DFT results

transition-state theory on r²SCAN+rVV10 (no better than guessing on published processes) gives the initial uptake of (2,4-dimethylpentadienyl)(ethylcyclopentadienyl)ruthenium after the inhibitor 3-hexyne (100 Pa; a full layer wherever it stays) on bare Ru(0001) versus methylated amorphous SiO2 (a model of SiOCH), with 2.8 Si-CH3 and 1.4 OH per nm² (precursor at 10 Pa) (remark: this method missed its lab check on sticking probabilities; first steps on ideal surfaces, not a film's selectivity; one patch of a glass that a learned potential made; the limits are for a further step that takes 1 s or no time; the slab may have a lower form; this approach missed its lab check on selectivity; uptake on Ru(0001) is rough; uptake on SiOCH may be too low) a lower limit of log10 of the uptake-rate ratio Ru(0001)/SiOCH at 150 °C of -10.1 and an upper bound for the uptake rate on Ru(0001) relative to that on SiOCH, as log10, at 150 °C of -8.6.